Simulation summary

- rhombohedral PdIr₂Ba (space group R3m, #160): r2SCAN volume 23.3 Å³ per atom
- hexagonal InNi₃ (space group P6₃/mmc, #194), ε_[11̄00] = -1.6%, uniaxial: HISS (remark: doubtful: the cell isn't fully relaxed) density of states within about 0.2 eV of the Fermi level 0.249 states/eV per atom, spin polarisation near the Fermi level -6.20 %, largest spin moment on one atom 1.001 μB, energy relative to the unstrained cell -2.987 meV/atom, uniaxial stress, positive in tension 2.676 GPa
- monoclinic B₄NP₂As (space group Pm, #6): HSE06 energy of formation -0.21 eV per atom
- hexagonal Al₃NbTi₂ (space group P6̄m2, #187): PBEsol resistivity times mean free path, ρλ (along c) 22.92 10⁻¹⁶ Ω m²
- orthorhombic BiBa₂KO₅ (space group Immm, #71): r2SCAN mean electron mass 0.76 electron masses
- rhombohedral In₂Ni₃Se₂ (space group R3̄m, #166), at 4 gigapascals: r2SCAN theoretical band gap 0.00 eV
- monoclinic ZnN₆ (space group C2, #5), -2.4% biaxial strain in (001), no Poisson relaxation: PBEsol lowest optical phonon at the zone centre (negative if imaginary) 49.73 cm⁻¹, mean electronic relative permittivity 3.205, long-wavelength refractive index (mean over directions) 1.790
- rhombohedral ordered AlP₀.₅Sb₀.₅ (space group R3m, #160), at 2 gigapascals: r2SCAN lattice constant a 4.078 Å, lattice constant c 40.17 Å, density 3.560 g/cm³, mean distance to the nearest neighbour 2.447 Å, shortest distance from P to its first shell of neighbours 2.351 Å, longest distance from P to its first shell of neighbours 2.450 Å
- rhombohedral tin telluride (space group R3̄m, #166), biaxial ε∥ = +1.5%, (0001) plane: optPBE-vdW lowest optical phonon at the zone centre (negative if imaginary) 40.77 cm⁻¹
- 1T-tantalum ditelluride (space group P3̄m1, #164): vdW-DF-C09 lowest optical phonon at the zone centre (negative if imaginary) 115.0 cm⁻¹
- triclinic MoTi₅ (space group P1̄, #2): PBEsol energy of formation -0.03 eV per atom
- BiSeO (space group I4/mmm), at 2 GPa: MACE-MPA-0 (machine-learned potential) volume 20.7 Å³ per atom
- InGa5As3Sb3 (space group P3m1), +1.6% biaxial strain in the (0001) plane: r2SCAN (remark: without LO-TO splitting) top optical phonon 250 cm⁻¹
- tetragonal Al₆NiRu₅ (space group P4/mmm, #123): PET-OMat-S (machine-learned potential) lowest optical phonon at the zone centre (negative if imaginary) 68.55 cm⁻¹
- monoclinic TiLi₂Na₂O₄ (space group C2/m, #12): PET-OMat-S (machine-learned potential) bulk modulus 75 GPa
- Sr4OSe3 (space group R-3m): r²SCAN+D3(BJ) (remark: doubtful: differences from other cells or methods may come from unequal k-meshes, smearings or other settings) static permittivity 18.3